Simulation summary

| Formula | System | Theory | Remark | Result |
|---|---|---|---|---|
| a-InGaZnO (In:Ga:Zn = 5:1:6) | Zn atom (bonded to 4 O; 3.97 Å from the defect) at interstitial H (charge -1; as a hydroxyl; nearest metals Zn at 2.3 Å, Zn at 2.4 Å, Zn at 2.5 Å, In at 2.9 Å and Zn at 2.9 Å) | r2SCAN | such values missed their lab check; a learned potential made the glass; it may ionize in a larger cell; metals trap two of the electrons, and in HSE06 such forms are almost never as stable as charge +1; includes a lasting rearrangement of the glass | QCC C_Q for Zn-67 19.1 MHz; electric-field-gradient (EFG) asymmetry η 0.12 |
| Ga-Zn-O in the amorphous phase (Ga:Zn at. ratio 1:1) | Zn atom (bonded to 4 O; 2.42 Å from the defect) at an O vacancy holding one H (charge -1; as H on metal; the missing O was bonded to 2 Ga and 1 Zn; nearest metals Zn at 1.7 Å, Ga at 1.9 Å, Zn at 2.5 Å, Zn at 3.0 Å and Ga at 3.1 Å) | LAK on r²SCAN geometries | such values missed their lab check; a learned potential made the glass; metals trap two of the electrons; includes a lasting rearrangement of the glass | QCC C_Q for Zn-67 -15.3 MHz |
| amorphous In-Ga-Zn oxide (In:Ga:Zn = 1:3:2) | Zn atom (bonded to 3 O and 1 H; to 4 O without the defect; 1.75 Å from the defect) at an O vacancy holding two H (charge 0; as two H on metals; the missing O was bonded to 1 Ga and 3 Zn; nearest metals Zn at 1.7 Å, Zn at 2.0 Å, Ga at 2.3 Å, Zn at 2.9 Å and Ga at 3.2 Å) | HSE06 on r²SCAN geometries | such values missed their lab check; a learned potential made the glass | QCC C_Q for Zn-67 -14.3 MHz |
| In-Zn-O in the amorphous phase (In:Zn at. ratio 1:2) | Zn atom (bonded to 3 O and 1 H; to 4 O without the defect; 1.77 Å from the defect) at an O vacancy with one H 2.9 Å away (charge -1; as H on metal; the missing O was bonded to 4 Zn; the metals nearest to the vacant site are Zn at 1.5 Å, Zn at 1.6 Å, Zn at 1.8 Å, Zn at 2.3 Å and Zn at 3.2 Å) | r2SCAN | such values missed their lab check; a learned potential made the glass; it may ionize in a larger cell; metals trap two of the electrons, and in HSE06 such forms are almost never as stable as charge +1 | QCC C_Q for Zn-67 11.8 MHz; electric-field-gradient (EFG) asymmetry η 0.32 |
| amorphous Ga-Zn oxide (Ga:Zn = 1:5) | Zn atom (bonded to 4 O; 3.99 Å from the defect) at an O vacancy (charge +2; the missing O was bonded to 1 Ga and 3 Zn; nearest metals Zn at 2.3 Å, Zn at 2.4 Å, Zn at 2.5 Å, Ga at 3.1 Å and Zn at 3.4 Å) | r2SCAN | such values missed their lab check; a learned potential made the glass; includes a lasting rearrangement of the glass | QCC C_Q for Zn-67 -15.4 MHz; electric-field-gradient (EFG) asymmetry η 0.29 |
| Ga-Zn-O in the amorphous phase (Ga:Zn at. ratio 1:2) | Zn atom (bonded to 5 O at 1.98 to 2.25 Å), sample 6, generated by quenching, no defect introduced | LAK on r²SCAN geometries | such values missed their lab check; a learned potential made the glass | QCC C_Q for Zn-67 11.4 MHz |
| In-Zn-O in the amorphous phase (In:Zn at. ratio 1:3) | Zn atom (bonded to 4 O at 1.98 to 2.05 Å) (the higher in coupling of 2 such), sample 7, generated by quenching, no defect introduced | LAK on r²SCAN geometries | such values missed their lab check; a learned potential made the glass | QCC C_Q for Zn-67 30.0 MHz |
| In-Zn-O in the amorphous phase (In:Zn at. ratio 1:5) | Zn atom (bonded to 4 O; to 5 O without the defect; 2.34 Å from the defect) at an O vacancy holding one H (charge +1; as H on metal; the missing O was bonded to 2 In and 2 Zn; nearest metals Zn at 2.0 Å, In at 2.2 Å, Zn at 2.3 Å, In at 2.4 Å and In at 2.8 Å) | HSE06 on r²SCAN geometries | such values missed their lab check; a learned potential made the glass | QCC C_Q for Zn-67 16.2 MHz |
| a-InGaZnO (In:Ga:Zn = 3:1:1) | Zn atom (bonded to 4 O; 3.06 Å from the defect) at an O vacancy with one H 3.6 Å away (charge -1; as H on metal; the missing O was bonded to 3 In; the metals nearest to the vacant site are Ga at 1.7 Å, In at 1.7 Å, In at 2.3 Å, In at 3.1 Å and In at 3.1 Å) | LAK on r²SCAN geometries | such values missed their lab check; a learned potential made the glass; it may ionize in a larger cell; metals trap two of the electrons, and in HSE06 such forms are almost never as stable as charge +1 | QCC C_Q for Zn-67 17.5 MHz |
| a-InGaZnO (In:Ga:Zn = 1:3:6) | Zn atom (bonded to 3 O and 1 H; to 4 O without the defect; 1.76 Å from the defect) at an O vacancy holding two H (charge 0; as two H on metals; the missing O was bonded to 1 Ga and 3 Zn; nearest metals Ga at 1.6 Å, Zn at 2.1 Å, Zn at 2.2 Å, Zn at 2.7 Å and Zn at 3.4 Å) | LAK on r²SCAN geometries | such values missed their lab check; a learned potential made the glass | QCC C_Q for Zn-67 -24.7 MHz |
| a-InGaZnO (In:Ga:Zn = 2:1:1) | Zn atom (bonded to 4 O; 3.47 Å from the defect) at an O vacancy holding one H (charge -1; as H on metal; the missing O was bonded to 1 In, 1 Ga and 1 Zn; nearest metals Ga at 1.5 Å, In at 1.9 Å, Zn at 2.4 Å, Ga at 3.4 Å and Ga at 3.6 Å) | r2SCAN | such values missed their lab check; a learned potential made the glass; it may ionize in a larger cell; metals trap two of the electrons, and in HSE06 such forms are almost never as stable as charge +1 | QCC C_Q for Zn-67 -30.8 MHz; electric-field-gradient (EFG) asymmetry η 0.21 |
| a-InGaZnO (In:Ga:Zn = 2:1:3) | Zn atom (bonded to 4 O; to 5 O without the defect; 2.10 Å from the defect) at an O vacancy (charge +2; the missing O was bonded to 1 In, 1 Ga and 2 Zn; nearest metals Zn at 2.1 Å, Zn at 2.3 Å, In at 2.4 Å, Ga at 2.4 Å and Zn at 3.3 Å) | r2SCAN | such values missed their lab check; a learned potential made the glass | QCC C_Q for Zn-67 24.8 MHz; electric-field-gradient (EFG) asymmetry η 0.68 |
| amorphous In-Zn oxide (In:Zn = 2:1) | Zn atom (bonded to 4 O at 1.92 to 1.99 Å), defect-free, quenched sample 3 | LAK on r²SCAN geometries | such values missed their lab check; a learned potential made the glass | QCC C_Q for Zn-67 -14.0 MHz |
| a-InGaZnO (In:Ga:Zn = 2:3:1) | Zn atom (bonded to 4 O; 2.68 Å from the defect) at interstitial H (charge -1; as H on metal; nearest metals In at 1.7 Å, Zn at 2.7 Å, Zn at 2.9 Å, Ga at 3.3 Å and Ga at 3.8 Å) | r2SCAN | such values missed their lab check; a learned potential made the glass; usually not the lowest form at this charge; includes a lasting rearrangement of the glass | QCC C_Q for Zn-67 -16.8 MHz; electric-field-gradient (EFG) asymmetry η 0.25 |
| a-InGaZnO (In:Ga:Zn = 2:1:2) | Zn atom (neighbours O at 1.92, 1.96, 2.04 and 2.04 Å; nearest metal Ga at 2.89 Å; 2.39 Å from the defect) at an O vacancy (charge +2; the missing O was bonded to 2 In, 1 Ga and 1 Zn; nearest metals Ga at 2.1 Å, Zn at 2.4 Å, In at 2.4 Å, In at 2.7 Å and Ga at 3.0 Å) | HSE06 on r²SCAN geometries | such values missed their lab check; a learned potential made the glass; includes a lasting rearrangement of the glass | QCC C_Q for Zn-67 25.9 MHz; electric-field-gradient (EFG) asymmetry η 0.65 |
| In-Zn-O in the amorphous phase (In:Zn at. ratio 1:1) | Zn atom (bonded to 5 O at 2.02 to 2.20 Å), sample 6, generated by quenching, no defect introduced | r²SCAN with semicore states | such values missed their lab check; a learned potential made the glass | QCC C_Q for Zn-67 25.5 MHz |
| a-InGaZnO (In:Ga:Zn = 1:1:4) | Zn atom (bonded to 4 O at 1.90 to 2.13 Å), sample 5, generated by quenching, no defect introduced | LAK on r²SCAN geometries | such values missed their lab check; a learned potential made the glass | QCC C_Q for Zn-67 47.1 MHz |
| amorphous In-Zn oxide (In:Zn = 5:1) | Zn atom (neighbours O at 1.90, 1.97, 2.10 and 2.16 Å; nearest metal Zn at 2.74 Å; 2.33 Å from the defect) at an O vacancy (charge +2; the missing O was bonded to 2 In and 1 Zn; nearest metals Zn at 2.3 Å, In at 2.5 Å, In at 2.9 Å, Zn at 3.2 Å and In at 3.2 Å) | LAK on r²SCAN geometries | such values missed their lab check; a learned potential made the glass | QCC C_Q for Zn-67 41.3 MHz; electric-field-gradient (EFG) asymmetry η 0.72 |
| a-InGaZnO (In:Ga:Zn = 1:4:1) | Zn atom (bonded to 5 O at 1.95 to 2.10 Å), sample 7, generated by quenching, no defect introduced | LAK on r²SCAN geometries | such values missed their lab check; a learned potential made the glass | QCC C_Q for Zn-67 15.1 MHz |
| a-InGaZnO (In:Ga:Zn = 1:1:2) | Zn atom (bonded to 5 O; to 4 O without the defect; 2.23 Å from the defect) at interstitial H (charge -1; as a hydroxyl; nearest metals Zn at 2.2 Å, In at 2.4 Å, Zn at 2.4 Å, Zn at 2.7 Å and Zn at 3.0 Å) | LAK on r²SCAN geometries | such values missed their lab check; a learned potential made the glass; it may ionize in a larger cell; metals trap two of the electrons, and in HSE06 such forms are almost never as stable as charge +1 | QCC C_Q for Zn-67 -6.4 MHz |
| amorphous In-Ga-Zn oxide (In:Ga:Zn = 3:2:1) | Zn atom (bonded to 5 O; 3.52 Å from the defect) at an O vacancy holding two H (charge +2; as one H on metal and a hydroxyl; the missing O was bonded to 2 In, 1 Ga and 1 Zn; nearest metals Zn at 1.8 Å, Ga at 1.9 Å, In at 2.8 Å, In at 2.8 Å and In at 3.2 Å) | r2SCAN | such values missed their lab check; a learned potential made the glass; the sign means little, as η is near 1 | QCC C_Q for Zn-67 -11.0 MHz; electric-field-gradient (EFG) asymmetry η 0.90 |
| Ga-Zn-O in the amorphous phase (Ga:Zn at. ratio 5:1) | Zn atom (bonded to 4 O; 3.96 Å from the defect) at an O vacancy holding two H (charge +2; as one H on metal and a hydroxyl; the missing O was bonded to 3 Ga; nearest metals Ga at 1.6 Å, Ga at 2.6 Å, Ga at 3.0 Å, Ga at 3.3 Å and Ga at 3.3 Å) | HSE06 on r²SCAN geometries | such values missed their lab check; a learned potential made the glass | QCC C_Q for Zn-67 37.8 MHz |
| Ga-Zn-O in the amorphous phase (Ga:Zn at. ratio 2:1) | Zn atom (bonded to 5 O; to 6 O without the defect; 2.43 Å from the defect) at an O vacancy (charge +2; the missing O was bonded to 2 Ga and 1 Zn; nearest metals Zn at 2.4 Å, Ga at 2.5 Å, Ga at 2.8 Å, Ga at 2.9 Å and Zn at 3.3 Å) | r2SCAN | such values missed their lab check; a learned potential made the glass | QCC C_Q for Zn-67 26.6 MHz; electric-field-gradient (EFG) asymmetry η 0.12 |